Computed values

[PBE] shandite-type Ni3Pb2Se2 in R-3m: DOS within ~0.2 eV of E_F = 0.550 states/eV per atom
[PBE+D3(BJ)] VPtSSe3 in Pm, No. 6 (remark: doubtful): DOS within ~0.2 eV of E_F = 0.309 states/eV per atom, spin polarisation near the Fermi level = 55.27 %
[LDA] In4NAs3 in Pmm2: DOS within ~0.2 eV of E_F = 0.052 states/eV per atom
[PBEsol] InVO3 in R3c, -1.2% uniaxial strain along [0001]: DOS within ~0.2 eV of E_F = 0.598 states/eV per atom, spin polarisation near the Fermi level = 96.21 %, highest spin moment of any atom = 1.444 Bohr magnetons, ΔE vs. the undeformed cell = 0.533 meV per atom, uniaxial normal stress (compression negative) = -1.219 GPa
[PBE] hafnium molybdenum nitride HfMoN2 in P-6m2, No. 187, -3% biaxial strain in the (0001) plane: DOS within ~0.2 eV of E_F = 0.352 states/eV per atom, mean Fermi speed = 4.635 10⁵ m/s, ΔE vs. the undeformed cell = 43.10 meV per atom, average in-plane normal stress (+ tensile, − compressive) = -19.49 GPa
[PBEsol] RbSn2PCl6 in P4/mmm, +2.4% biaxial strain in the (100) plane, other dimensions held: DOS within ~0.2 eV of E_F = 1.446 states/eV per atom, ΔE vs. the undeformed cell = 7.517 meV per atom, average in-plane normal stress (+ tensile, − compressive) = 1.525 GPa
[LDA] Cu2ZrP2 in P-3m1: DOS within ~0.2 eV of E_F = 0.141 states/eV per atom
[PBEsol] zinc blende MoN: DOS within ~0.2 eV of E_F = 0.990 states/eV per atom, mean Fermi speed = 4.063 10⁵ m/s
[AM05+U] MgCu2VO4 in P-6m2, -0.5% biaxial strain in the (0001) plane (remark: doubtful): DOS within ~0.2 eV of E_F = 0.108 states/eV per atom
[PBE] scandium cobalt silicide ScCo4Si in P-6m2, No. 187, -2.4% biaxial strain in the (0001) plane: DOS within ~0.2 eV of E_F = 1.165 states/eV per atom, spin polarisation near the Fermi level = -51.98 %, highest spin moment of any atom = 1.203 Bohr magnetons, ΔE vs. the undeformed cell = 12.41 meV per atom, average in-plane normal stress (+ tensile, − compressive) = -6.395 GPa
[r2SCAN] MnCo7 in Cmm2, +3% uniaxial strain along [100]: DOS within ~0.2 eV of E_F = 1.054 states/eV per atom, spin polarisation near the Fermi level = -73.82 %, highest spin moment of any atom = 3.367 Bohr magnetons
[PBEsol] lanthanum aluminum phosphide La3AlP in Pm-3m, No. 221: DOS within ~0.2 eV of E_F = 0.660 states/eV per atom, VRH shear modulus G = 28.56 GPa, Young's modulus (Voigt–Reuss–Hill average) = 72.42 GPa, elastic modulus C11 = 138.5 GPa, elastic modulus C12 = 8.73 GPa, elastic modulus C44 = 15.27 GPa
[PBE] zirconium tantalum niobium nitride Zr2TaNbN4 in P-6m2, No. 187, -0.75% biaxial strain in the (11-20) plane: DOS within ~0.2 eV of E_F = 0.400 states/eV per atom, ΔE vs. the undeformed cell = 2.509 meV per atom, average in-plane normal stress (+ tensile, − compressive) = -4.446 GPa
[PBE] ordered SnS1.5Se0.5 in P3m1, No. 156: DOS within ~0.2 eV of E_F = 0.363 states/eV per atom
[PBE] intermetallic AgCuNiSn in F-43m, No. 216, +1% biaxial strain in the (001) plane: DOS within ~0.2 eV of E_F = 0.418 states/eV per atom, mean Fermi speed = 8.008 10⁵ m/s, ΔE vs. the undeformed cell = 0.266 meV per atom
[r²SCAN+rVV10] intermetallic TiWNi3Al3 in R3m, No. 160: DOS within ~0.2 eV of E_F = 0.439 states/eV per atom